{"compound": "monoclinic Cl4 Hf2 S3 Te1", "space_group": "Cm", "method": "HSE06+D3(BJ)", "median of the optical transition energies [eV]": 6.967}
{"compound": "orthorhombic Ag2 Hg1 S4 Si1", "space_group": "Pmn2_1", "method": "r²SCAN+rVV10", "median of the optical transition energies [eV]": 5.560}
{"compound": "monoclinic O2 Sb2 Se3 Sr2", "space_group": "C2/m", "method": "HSE06", "median of the optical transition energies [eV]": 3.336}
{"compound": "tetragonal Ba1 Cu2 O2", "space_group": "I4_1/amd", "method": "r2SCAN", "median of the optical transition energies [eV]": 5.114}
{"compound": "orthorhombic Bi3 O4 S8 Sb5", "space_group": "Imm2", "method": "r²SCAN+D3(BJ)", "median of the optical transition energies [eV]": 2.121, "alloy formation enthalpy from the P4/nmm parent compounds Bi2OS2 and Sb2OS2 [meV atom⁻¹]": -13.63}
{"compound": "cubic Be1 Hg3 S4", "space_group": "P-43m", "method": "r2SCAN", "median of the optical transition energies [eV]": 4.689}
{"compound": "tetragonal Ag3 Cl4 Li1", "space_group": "I-42m", "method": "r²SCAN0", "median of the optical transition energies [eV]": 11.34}
{"compound": "orthorhombic Ge4 Pb1 Si10 Sn1", "space_group": "Amm2", "method": "B3LYP", "median of the optical transition energies [eV]": 4.791}
{"compound": "cubic AgBC4N4 (silver tetracyanoborate)", "space_group": "P-43m", "method": "HSE06", "median of the optical transition energies [eV]": 10.55}
{"compound": "rhombohedral O12 Pb1 Sn1 Sr8", "space_group": "R-3", "method": "PBEsol", "median of the optical transition energies [eV]": 7.784, "alloy formation enthalpy from the R-3c parent compounds Sr4SnO6 and Sr4PbO6 [meV atom⁻¹]": 0.507}
{"compound": "Al5GaN5P", "space_group": "R3", "method": "B1WC", "median of the optical transition energies [eV]": 8.214}
{"compound": "beta-ruthenium tetraphosphide", "space_group": "P-1", "method": "HSE06", "median of the optical transition energies [eV]": 5.006}
{"compound": "KTaO3", "space_group": "Pm-3m", "system": "As substituting for Ta, 12.5% As", "method": "r2SCAN", "median of the optical transition energies [eV]": 6.817}
{"compound": "monoclinic ordered MgAg2Sn0.5Ge0.5Se4", "space_group": "C2", "method": "PBE0", "median of the optical transition energies [eV]": 6.409}
{"compound": "CsNa2AgO2", "space_group": "Fmmm", "method": "r2SCAN", "median of the optical transition energies [eV]": 5.833}
{"compound": "monoclinic ordered Sn0.4Ge0.6S0.2Te0.8", "space_group": "Cm", "method": "PBEsol", "median of the optical transition energies [eV]": 1.462}
{"compound": "orthorhombic Ba1 S3 Sn1", "space_group": "Pnma", "method": "HSE06", "median of the optical transition energies [eV]": 6.228}
{"compound": "monoclinic O4 Sc1 Y1", "space_group": "Cm", "method": "PBEsol", "median of the optical transition energies [eV]": 8.108}
{"compound": "orthorhombic Al2 Ge1 Mg1 N4", "space_group": "Amm2", "method": "PBEsol", "median of the optical transition energies [eV]": 7.491}
{"compound": "cubic Bi1 Rh1 S1", "space_group": "P2_13", "method": "WC", "median of the optical transition energies [eV]": 1.952}
{"compound": "triclinic ordered Mg0.8Zn0.2S0.2Te0.6Se0.2", "space_group": "P1", "method": "r2SCAN", "median of the optical transition energies [eV]": 5.830, "alloy formation enthalpy from the P1 parent compounds Mg4ZnSSe4 and Mg4ZnSTe4 [meV atom⁻¹]": 10.42}
{"compound": "ullmannite-type IrSbSe", "space_group": "P2_13", "method": "HSE06", "median of the optical transition energies [eV]": 4.635}
{"compound": "Al6N5P", "space_group": "R3", "method": "r2SCAN", "median of the optical transition energies [eV]": 7.852}
{"compound": "orthorhombic ordered Ba0.5Sr0.5BiCuS3", "space_group": "Amm2", "method": "r2SCAN", "median of the optical transition energies [eV]": 4.718, "alloy formation enthalpy from the Cmcm parent compounds BaBiCuS3 and SrBiCuS3 [meV atom⁻¹]": 2.656}
{"compound": "monoclinic Cd1 Pb1 Se3 Sn1", "space_group": "C2", "method": "r²SCANh", "median of the optical transition energies [eV]": 3.210}
{"compound": "Mg8N4H3F", "space_group": "R-3m", "method": "r2SCAN", "median of the optical transition energies [eV]": 6.647}
{"compound": "orthorhombic Cs2 Li1 Sb1", "space_group": "Cmcm", "method": "rMGGAC", "median of the optical transition energies [eV]": 3.587}
{"compound": "monoclinic Al1 As2 In2 P1", "space_group": "Pm", "method": "HSE06", "median of the optical transition energies [eV]": 4.561}
{"compound": "rhombohedral In6 O12 Te1", "space_group": "R-3", "system": "S_O (2-fold site), doped with 4.17% sulfur", "method": "mBJ", "median of the optical transition energies [eV]": 10.04}
{"compound": "rhombohedral perovskite BiAlO3", "system": "As_Al, 1 in every 8 substituted", "method": "r2SCAN", "median of the optical transition energies [eV]": 6.866}
{"compound": "orthorhombic ScNbO4 (scandium niobate)", "space_group": "Pnc2", "method": "HSE06", "median of the optical transition energies [eV]": 8.729}
{"compound": "orthorhombic Ga2 Mg1 N4 Sn1", "space_group": "Pmm2", "method": "SCAN", "median of the optical transition energies [eV]": 6.751}